Computed values

wurtzite gallium nitride, Li_Ga, charge -1, spin 1/2, about C3v symmetry, nucleus: Ga with 4 N at 1.94 to 1.95 Å, 4.37 Å from the atom with the most spin, mean of 6 alike; hybrid DFT (HSE06); ⁶⁹Ga quadrupole coupling constant 2.17 MHz; quadrupole asymmetry parameter 0.80; spin density integrated over the atom's Voronoi cell 0.001 electrons; atomic d spin population ρd (PAW sphere) 0.001 electrons